| crystal | system | functional | remark | result |
|---|---|---|---|---|
| wz-AlN with a cation-site In concentration of 16.7% | (0001) film, in-plane biaxial strain 0%, a single quasi-random Al40In8N48 configuration | GGA-PBEsol | the same calculation in r2SCAN+rVV10 missed its lab check | ε_∞,⊥ 4.98; out-of-plane optical dielectric constant (parallel to c) 5.23 |
| the gas-phase dissociative ionization e⁻ + SnHBr3 → SnHBr2⁺ + Br + 2 e⁻ | - | B2GP-PLYP-D3(BJ)//ωB97X-D3(BJ) | not checked against measurements | 0 K thermochemical threshold energy 11.07 eV |
| defect-pyrochlore-type AgTaO3 | at equilibrium lattice parameters | r²SCAN+rVV10 | not checked against measurements; the defect-pyrochlore cell's phonons weren't tested | energy with the perovskite phase taken as zero 368.9 meV per formula unit |
| (Mg, W)-codoped t-ZrO2 (P42/nmc) with dopants on 3.12% and 3.12% of cation sites, respectively | fully relaxed Zr30MgWO64 supercell, one special quasi-random structure | r²SCAN+rVV10 | not checked against measurements | K_VRH 178 GPa; G_VRH 64 GPa |